Calculated properties

Formula  Space group  Case  Method  Remark  Result
splitting of chemisorbed CNH into adsorbed CN and a hydrogen adatom on Si-terminated Mo3Si(110)  -  -  r2SCAN+rVV10//rev-vdW-DF2  the same calculation in rev-vdW-DF2 missed its lab check  intrinsic activation energy of the surface step, from the adsorbed reactant 0.86 eV
Zr  P6_3/mmc, no. 194  gallium on a zirconium site at an I2-type (0001) stacking fault  r2SCAN  not checked against measurements  segregation energy at the site closest to the fault plane (negative = bound) -0.258 eV
Mo (110), bare  -  bis(cyclopentadienyl)dihydridomolybdenum adsorbed on a full inhibitor layer of acetic acid (bound by AcOH → C2H3O* + O* + ½ H2; 3.9 per nm²), 1.54 nm² cell, gas at 10 Pa  transition-state theory on r2SCAN+rVV10  not checked against measurements; with estimated vibrations  log10 θ_eq of the intact molecule at 250 °C, neglecting reactions -11.5
substitution of NH2OH for H2O in aqueous [Ni(H2O)6]²⁺ to form [Ni(NH2OH)(H2O)5]²⁺  -  ligand, in any protonation state: hydroxylamine  ωB97M-V/C-PCM//B3LYP-D4 with no outer waters  the same calculation in ωB97M-V/SMD missed its lab check  base-10 logarithm of the binding constant K at 25 °C 3.5
diamond-cubic Ge  -  C interstitial, net spin 1 μB at charge +1 and 0 μB at charge 0  DD-r2SCAN  the spin is unsure; from an extrapolated curve; such barriers missed their lab check, and real ones can be far lower  hole capture barrier E_b (classical, CCD, initial charge state q = 0) 0.00 eV
H_i near the amorphous SiO2/amorphous InGaZnO4 interface, model 2  -  5.1 Å into the amorphous InGaZnO4 from interface 2, bonded to 1 O at charge +1, bonded to 1 Ga at charge -1  HSE06  one site in one model  total spin magnetization in charge state -1 0.00 Bohr magnetons; distance from the H atom to its nearest bonded neighbor, Ga, in the -1 charge state 1.597 Å; IAO partial charge on H (charge state -1) -0.19 e
gaseous Ru(OAc)  -  name: (acetato)ruthenium  r2SCAN-D4//ωB97X-D3(BJ)  not checked against measurements; not a one-electron transition, so may not be a spectrum's first strong band  electron affinity (vertical) 1.05 eV; vertical detachment energy of the anion 1.44 eV
Al(Me-amd)(CH3)2(ads) → Al(CH3)2(ads) + Me-amd(ads) on CoAl(110) (Al/Co-terminated)  -  Me-amd: N,N'-dimethylacetamidinate  r2SCAN+rVV10//rev-vdW-DF2  this method puts whole depositions too far uphill; a bond is so stretched that an adsorbate may be little more than its pieces; the slab's lower magnetic state isn't used  energy of reaction with all species adsorbed separately 0.25 eV
gaseous Ru(EtCp)2  -  -  PBE0-D3(BJ)  -  total dipole moment 0.11 D; HOMO level -5.91 eV; calculated HOMO-LUMO gap 5.73 eV; zero-point energy (ZPE) 741.9 kJ mol⁻¹; standard entropy S° at 298 K 490 J/(mol K)
dissociation of SiH2OH* into SiHOH* and H* on Si-terminated hexagonal MoSi2(10-11)  -  -  harmonic transition-state theory on optB88-vdW//rev-vdW-DF2  the same calculation in rev-vdW-DF2 missed its lab check on barriers; no saddle was found on the path  log10 of the reverse rate constant in s⁻¹ at 300 °C, per site at unit coverages 9.4
trisilylamine adsorbed on fluorinated monoclinic ZrO2(-111), with 18.0 F per nm²  -  coverage 0.75 per nm², intact  r2SCAN+rVV10  not checked against measurements; the surface is metastable, as it has a lower form; a bond of the surface opens  electronic adsorption energy ΔE_ads, exothermic negative -0.64 eV
Cl atom elimination from GaCl2I upon gas-phase electron capture to leave the GaClI⁻ anion  -  -  r2SCAN-D4//ωB97X-D3(BJ)  not checked against measurements  thermodynamic threshold (T = 0 K) 0.99 eV
bare Cu(111)  -  SiH3(NSi2H6) adsorbed, 0.88 nm² cell  r2SCAN+rVV10  -  adsorption energy for molecular (undissociated) adsorption, negative if favourable -1.33 eV
wurtzite GaN alloyed with Li and Zr at 2.08% and 4.17% of the cation sites, respectively  -  stress-free, one quasi-random Ga45Zr2LiN48 cell  HSE06 on r2SCAN+rVV10 geometries  this method missed its lab check  calculated bandgap energy (counting any defect levels) 2.82 eV
the gas-phase protolysis GeH4 + HI → GeH3I + H2  -  -  CCSD(T)//ωB97X-D3(BJ)  the same calculation in ωB97M-V missed its lab check on activation energies; its basis overbinds saddles with such heavy atoms, so the barrier is probably too low  298 K activation enthalpy for the singlet channel measured from the separated-reactant asymptote 173.2 kJ mol⁻¹
zinc-blende InP  -  B replacing In, neutral  PBEsol (partly with r2SCAN force constants) + T-matrix and Boltzmann transport  the same calculation in r2SCAN missed its lab check  lattice thermal conductivity κ_L (300 K, 1e17 defects/cm³) 51.0 W/(m·K); lattice thermal conductivity (LTC) with 1 × 10^18 defects/cm^3 at room temperature 49.9 W/(m·K); lattice thermal conductivity (LTC) with 1 × 10^19 defects/cm^3 at room temperature 42.0 W/(m·K); κ_L at room temperature with 1 × 10²⁰ defects/cm³ 22.1 W/(m·K); lattice part of the thermal conductivity at room temperature with 1 × 10²¹ defects per cm³ 8.89 W/(m·K)
metathesis reaction BCl3 + AlH(CH3)2 → BHCl2 + Al(CH3)2Cl in the gas phase  -  -  r2SCAN-D4//ωB97X-D3(BJ)  not checked against measurements  singlet TS enthalpy at 298 K with respect to the isolated reactants (step 2 of 2) -115.9 kJ mol⁻¹
Si(111) with every top Si atom bearing a single H  -  etch step (*Si)SiH(OH)2 + HF(g) + H2O(g) → *SiH + H2O(g) + SiHF(OH)2(g) (HF breaking the last Si-Si back bond, with H2O as the proton's relay), 1.15 nm² cell  r2SCAN+rVV10  -  Si-F separation at the saddle point (bond formed in the reaction) 1.71 Å; O-H separation at the saddle point (bond formed in the reaction) 1.02 Å; Si-H separation at the saddle point (bond formed in the reaction) 2.23 Å; F-H separation at the saddle point (bond broken in the reaction) 1.52 Å; O-H separation at the saddle point (bond broken in the reaction) 1.05 Å; Si–Si distance at the saddle point, bond broken by the reaction 2.69 Å
SiClN(CH3)2* on Ni/Si-terminated NiSi(111)  -  -  rev-vdW-DF2  the surface itself rearranges  net QTAIM charge on the adsorbate -0.40 e; adsorption-induced work function change at a coverage of one adsorbate per 1.16 nm² -0.59 eV; highest-frequency harmonic mode of the adsorbate 3028 cm^-1
SiFCH3* decomposition to CH3* + SiF* on an Si-terminated PtSi(011) slab with axes labelled so that b < a < c  -  -  rev-vdW-DF2  this method missed its lab check  intrinsic activation energy of the surface step, from the adsorbed reactant 1.07 eV
β-Si3N4(0001) with mixed NH2 (6.0 per nm²) and NH (6.0 per nm²) termination  -  reaction N-H* + AlEt3 → N-AlEt2* + C2H6 (first ligand exchange), 1.50 nm² cell  RPBE//r2SCAN+rVV10  r2SCAN+rVV10 missed its lab check on barriers  activation barrier from the adsorbed state 1.20 eV; energy of the transition state above the separated reactants 0.95 eV; activation energy of the reverse reaction starting from the adsorbed products 1.46 eV
the aqueous cleavage of the Si-O bond of Si(OH)F2-OSiH3 (a cluster model of SiO2) by HF2⁻  -  3 further explicit waters, etchant at 1 mol/L, associative path  ωB97M-V/SMD//B3LYP-D4  this method missed its lab check  free energy of the Si–O bond-breaking transition state TS4 relative to the isolated reactants at 25 °C 0.0 kJ mol⁻¹; G(product complex) − G(separated reactants) at 25 °C -19.0 kJ mol⁻¹
a-InGaZnO4 at a low density of 4.75 g/cm³  -  O atom (neighbours Ga at 1.82 Å (which has 4 O), Zn at 1.95 Å (4 O), In at 2.08 Å (5 O)), defect-free, quenched sample 4, 1 eV broadening, energy scale calibrated to ZnO's measured peak  r2SCAN with half a core hole  such values missed their lab check; a learned potential made the glass  oxygen K-edge XAS onset (0.25 Mb cross-section threshold) 531.96 eV; spectral centroid E_c of the oxygen K-edge absorption in the range 528 to 548 eV 539.05 eV; 1st peak energy in O K-XANES (of 4 peaks) 534.1 eV; E_peak (O K-edge XAS, 2nd of 4 peaks) 535.8 eV; O K-edge XAS peak energy E_peak (3rd of 4) 539.3 eV; 4th peak energy in O K-XANES (of 4 peaks) 541.1 eV
AlN (wurtzite), Sc content 16.7% of cation sites  -  (0001) film at -3% biaxial strain, one quasi-random Al40Sc8N48 cell, lowest unconstrained path found for polarization reversal in 48 formula units  PBEsol  not checked against measurements  polarisation switching barrier 85.3 meV per formula unit
pseudomorphic iridium on a bare TaC (100) surface  -  -  rev-vdW-DF2  the same calculation in r2SCAN+rVV10 missed its lab check on wetting  formation energy per atom of monolayer 1 relative to the unstrained bulk metal (negative = wetting) 0.92 eV; energy change per atom on transferring metal from its unstrained bulk to monolayer 2 0.75 eV; energy change per atom on transferring metal from its unstrained bulk to monolayer 3 0.17 eV; Δγ for the first monolayer, bulk-metal reference 1.49 J/m²; E_b(1 ML) = (E_slab + N E_atom − E_ML/slab)/N 6.79 eV
reaction Ru(CH2CHCH2)2(cod)* → Ru(CH2CHCH2)(CH2CHCH)(cod)* + H* on Ru(0001)  -  cod: 1,5-cyclooctadiene  r2SCAN+rVV10//rev-vdW-DF2  this method puts whole depositions too far uphill  energy of reaction with all species adsorbed separately -2.92 eV
amorphous HfO2 (6.7 F nm⁻²)  -  reaction Hf* + 4 F* + Ga(NMe2)3(g) → Hf vacancy + HfF3(NMe2)(g) + GaF(NMe2)2(g) at a top Hf atom (originally bonded to 5 F and 1 O), 1.19 nm² cell  ωB97M-V//r2SCAN+rVV10  r2SCAN+rVV10 missed its lab check on which materials etch; one patch of a glass that a learned potential made; the surface is metastable, as it has a lower form  energy of the overall reaction per atom removed 4.89 eV
Hf2Ga3  Fdd2, no. 43  r2SCAN structure, axes c < a < b  r2SCAN + Boltzmann transport with a constant relaxation time  this method missed its lab check on Hall coefficients for a constant mean free path  ordinary R_H (B ∥ a, B → 0, 295 K) 2.40 ×10⁻¹⁰ m³/C; ordinary Hall coefficient for B ∥ b and ω_cτ ≪ 1 at 295 K (R_H < 0 for electrons) 0.679 ×10⁻¹⁰ m³/C; R_H (ordinary, B → 0, B ∥ c, T = 295 K, negative if electron-like) 6.14 ×10⁻¹⁰ m³/C; ordinary ⟨R_H⟩ (295 K, B → 0, orientation average) 3.07 ×10⁻¹⁰ m³/C
hydroxylated wurtzite ZnO(0001) (5.6 bridging OH/nm²)  -  surface O atom (bonded to H and 2 Zn; accepting an H bond from O; 0.2 Å above the adsorbate-free surface's top heavy atom; one of 2 alike) beside reacted InMe3 (split into C2H6In (on O) and CH3 (on Zn)), coverage 0.92 per nm²  r2SCAN on r2SCAN+rVV10 geometries  the slab has an unscreened polarization field; other products may be lower  ground-state QTAIM charge of O -1.29 e; net Bader charge of the core-ionized oxygen atom, core-hole charge included -0.81 e
interstitial oxygen in amorphous indium gallium zinc oxide (In:Ga:Zn = 2:3:1)  -  at a site where it rests at charge 0 as a peroxide ion, with O bonded to Ga at 1.91 Å, In at 2.13 Å, and O bonded to Zn at 2.05 Å, In at 2.25 Å, In at 2.62 Å, Fermi level at the conduction band minimum, against ½O2  HISS  a learned potential made the glass; not checked against measurements, and a related check on crystals missed; a single hole may be bound too weakly; one site in one model  E^f (q = -1) -0.03 eV
an isolated pair of neutral Cu and Nb atoms  -  lowest electronic state found, spin-unrestricted  scalar-relativistic Hartree-Fock  unlike r2SCAN's  N_α − N_β at R = 1.1 Å 6; N_α − N_β at R = 1.2 Å 6; N_α − N_β at R = 1.3 Å 6; N_α − N_β at R = 1.4 Å 6; N_α − N_β at R = 1.5 Å 6
amorphous SiO2 with 4.1 OH per nm²  -  reaction O-H* + AlMe2(OiPr) → O-AlMe(OiPr)* + CH4 (AlMe2(OiPr) = isopropoxodimethylaluminium), 1.45 nm² cell  r2SCAN+rVV10  this method missed its lab check on barriers; one patch of a glass that a learned potential made; the adsorbed and transition states count from slightly different forms of the surface; the slab has a lower form  E_a from the adsorbed state 0.60 eV